free-standing (101)-oriented anatase TiO2 film (I41/amd, 6 cation layers thick), 2×1 cell, bare, doped with 2 Dy for Ti and 1 O vacancy per 39 Å² cell, dopants in the second cation layer by PBEsol on r2SCAN+rVV10 geometries (remark: the same calculation in r2SCAN+rVV10 missed its lab check) → segregation energy from the film's middle (negative if favorable) -0.172 eV per Dy
free-standing Hf0.5Zr0.5O2 slab (parent phase: polar orthorhombic Pca21, orientation: (001), cation layers: 6), polar axis c, Hf and Zr in alternate planes, 1×2 cell, with 2 × (OH⁻ added on the positive face and H⁺ added on the negative face), doped with 2 Dy for Hf and 1 O vacancy per 53 Å² cell, dopants in the outermost cation layer at the polarization's positive face by r2SCAN+rVV10 (remark: this method missed its lab check; includes a lasting rearrangement of the host; includes the doped film's leaving its phase with the dopants in the middle; includes a move of the O vacancy to the surface with the dopants in the middle) → segregation energy from the film's middle (negative if favorable) -0.072 eV per Dy
a free-standing (-111) film of 6 cation layers cut from monoclinic (P21/c) ZrO2, bare, doped with 2 Dy for Zr and 1 O vacancy per 44 Å² cell, dopants in the outermost cation layer by r2SCAN on r2SCAN+rVV10 geometries (remark: the same calculation in r2SCAN+rVV10 missed its lab check) → segregation energy from the film's middle (negative if favorable) -0.960 eV per Dy